Fe5Rh4Ir (space group #83) | PBE | density ρ 10.75 g/cm³ | average nearest-neighbor distance 2.604 angstrom | a 6.730 angstrom | cell parameter along the c axis 3.013 angstrom | mean bond length between the Ir site and its 8 nearest neighbours 2.607 angstrom